Compound & Space group & Functional & DOS at the Fermi level [per eV per atom] \\
\hline
Sc3GaTe2 & C2/m & DFT-r2SCAN & 0.21 \\
kappa-phase Hf9Mo4Fe & - & DFT-r2SCAN & 0.98 \\